Computed values

## IGZO [P2/m, #10], defect pair of a Ga vacancy and W incorporated on the In sublattice, with its cations ordered, on the In site with 6 O neighbours at a mean 2.19 Å, net spin 2 μB at charge +2 and 1 μB at charge +1
HSE results
E(+1/+2) - E_VBM: 0.69 eV
E_CBM - E(+1/+2): 2.33 eV

## fluorite calcium fluoride, Ag at an interstitial site
G0W0@r2SCAN + r2SCAN relaxation energies results
remark: a lower state may be missing; the guest may have taken a host atom's site; less sure for a partly filled d or f shell; the host's gap may be too narrow; not converged with the cell's size; not checked against measurements
E(−1/+1) - E_VBM: 8.87 eV

## disilicon dinitride oxide [Cmc2_1, #36], vanadium incorporated on the Si sublattice, net spin 2 μB at charge -1 and 3 μB at charge -2
r²SCAN results
remark: one charge would lose its carrier to a band; this method missed its lab check
E(−2/−1) - E_VBM: 5.65 eV
E_CBM - E(−2/−1): -0.02 eV

## alpha-Al2O3 [R-3c], C on O's site, net spin 0 μB at charge +2 and 1 μB at charge +1
DD-r2SCAN results
remark: it has rearranged away from the named sites; one charge is never the lowest (negative U)
E(+1/+2) - E_VBM: 3.73 eV
E_CBM - E(+1/+2): 6.42 eV

## 4H-silicon carbide, defect pair of S incorporated on the C sublattice and Ge incorporated on the Si sublattice, on the hexagonal site of C and the hexagonal site of Si, net spin 0 μB at charge +2 and 1 μB at charge +1
DD-r2SCAN results
remark: the pair isn't bound at some charges
E(+1/+2) - E_VBM: 2.69 eV
E_CBM - E(+1/+2): 0.81 eV

## ordered Hf0.5Zr0.5O2 [Pc, #7], Cr incorporated on the Hf sublattice, net spin 2 μB at charge 0 and 3 μB at charge -1
r²SCAN results
remark: this method missed its lab check
E(−1/0) - E_VBM: 1.32 eV
E_CBM - E(−1/0): 3.15 eV

## gallium nitride, defect pair of F at an interstitial site and Mn incorporated on the Ga sublattice, in its lowest form at each charge
r²SCAN results
remark: not checked against measurements
E(−1/0) - E_VBM: 1.04 eV
∂(ε(0/-1) − E_VBM)/∂P: 13 meV/GPa
pressure coefficient of the energy separation from the (0/-1) level up to the CBM: 23 meV/GPa

## monoclinic gallium oxide, Re incorporated on the Ga sublattice, on the Ga site with 6 O neighbours at a mean 2.00 Å, net spin 0 μB at charge +4 and 1 μB at charge +3, in a metastable form at charge +4
DD-r2SCAN results
E(+3/+4) - E_VBM: 0.87 eV
E_CBM - E(+3/+4): 4.67 eV